With HSE06 on r2SCAN geometries, we obtain for an O atom (bonded to 3 In and 1 Zn; 3.99 Å from the defect) at interstitial H (charge -1; as a hydroxyl; nearest metals In at 2.4 Å, Ga at 2.5 Å, In at 2.5 Å, In at 2.6 Å and Zn at 2.7 Å) in amorphous In-Ga-Zn oxide (In:Ga:Zn = 4:1:1) (remark: such values missed their lab check; a learned potential made the glass; it may ionize in a larger cell; metals trap two of the electrons, and in HSE06 such forms are almost never as stable as charge +1; includes a lasting rearrangement of the glass) a C_Q (e²qQ/h) of ¹⁷O of 1.55 MHz.
With LAK on r2SCAN geometries, we obtain for an O atom (bonded to 2 In and 1 Zn; 2.14 Å from the defect) at an O vacancy (charge +2; the missing O was bonded to 1 In and 3 Zn; nearest metals Zn at 2.3 Å, Zn at 2.3 Å, Zn at 2.5 Å, In at 2.5 Å and Zn at 3.1 Å) in amorphous ternary oxide containing indium and zinc in a mole ratio of 1 to 3 (remark: such values missed their lab check; a learned potential made the glass; includes a lasting rearrangement of the glass) a C_Q (e²qQ/h) of ¹⁷O of 3.63 MHz.
Calculations on an O atom (neighbours Ga at 1.91 Å (which has 5 O), Ga at 1.96 Å (5 O), Ga at 1.99 Å (5 O); 2.78 Å from the defect) at interstitial H (charge -1; as H on metal; nearest metals Ga at 1.5 Å, Ga at 2.5 Å, Ga at 2.8 Å, Ga at 3.0 Å and Ga at 3.2 Å) in a-Ga2O3 with r²SCAN (remark: such values missed their lab check; a learned potential made the glass; usually not the lowest form at this charge; includes a lasting rearrangement of the glass) yield a C_Q (e²qQ/h) of ¹⁷O of 3.87 MHz and an electric field gradient asymmetry parameter of 0.65.
With LAK on r2SCAN geometries, we obtain for an O atom (bonded to 4 In; 2.75 Å from the defect) at interstitial H (charge +1; as a hydroxyl; nearest metals Zn at 2.6 Å, In at 2.7 Å, In at 3.0 Å, In at 3.0 Å and In at 3.0 Å) in a-InGaZnO (In:Ga:Zn = 2:1:1) (remark: such values missed their lab check; a learned potential made the glass; includes a lasting rearrangement of the glass) a C_Q (e²qQ/h) of ¹⁷O of -2.65 MHz.
Calculations on an O atom (bonded to 1 In, 1 Ga and 1 Zn; 3.67 Å from the defect) at interstitial H (charge +1; as a hydroxyl; nearest metals Ga at 2.5 Å, In at 2.6 Å, In at 2.8 Å, In at 2.8 Å and In at 3.1 Å) in a-InGaZnO (In:Ga:Zn = 2:3:1) with r²SCAN (remark: such values missed their lab check; a learned potential made the glass) yield a C_Q (e²qQ/h) of ¹⁷O of 3.97 MHz and an electric field gradient asymmetry parameter of 0.51.
Calculations on an O atom (bonded to 3 Ga at 1.83 to 1.94 Å) in amorphous ternary oxide containing indium and gallium in a mole ratio of 1 to 5 (quenched structure 6, no defects) with r²SCAN (remark: such values missed their lab check; a learned potential made the glass) yield a C_Q (e²qQ/h) of ¹⁷O of 5.64 MHz and an electric field gradient asymmetry parameter of 0.17.
Calculations on an O atom (bonded to 2 Ga and 1 Zn at 1.87 to 1.99 Å) (the higher in coupling of 2 such) in amorphous ternary oxide containing gallium and zinc in a mole ratio of 5 to 1 (quenched structure 7, no defects) with r²SCAN (remark: such values missed their lab check; a learned potential made the glass) yield a C_Q (e²qQ/h) of ¹⁷O of 5.43 MHz and an electric field gradient asymmetry parameter of 0.60.
Calculations on an O atom (bonded to 2 In and 1 Ga at 1.83 to 2.11 Å) in amorphous ternary oxide containing indium and gallium in a mole ratio of 1 to 1 (quenched structure 7, no defects) with r²SCAN (remark: such values missed their lab check; a learned potential made the glass) yield a C_Q (e²qQ/h) of ¹⁷O of 3.72 MHz and an electric field gradient asymmetry parameter of 0.28.